First-principles data

* monoclinic Ti2Fe2Co7Au (space group #6), dopants far apart: PBEsol (remark: doubtful) density of states within about 0.4 eV of the Fermi energy 1.131 states/eV per atom, spin polarization ratio near the Fermi energy -54.68 %, net spin magnetic moment per cell 26.06 Bohr magnetons, max. atomic spin moment m_s 2.834 Bohr magnetons, E(pair) − E(isolated defects) -0.192 eV
* tetragonal HfTa5C6 (space group #123), Cl_C defect (site 3 of 4), site fraction 1/24: SOGGA density of states within about 0.4 eV of the Fermi energy 0.291 states/eV per atom
* Ta3AlC2 MAX phase, Mg_Al defect, Mg doping level: 12.5%: HSE06 density of states within about 0.4 eV of the Fermi energy 0.192 states/eV per atom
* B2 VRu (space group #221), Sc_V defect, site fraction 1/16: PBEsol density of states within about 0.4 eV of the Fermi energy 1.473 states/eV per atom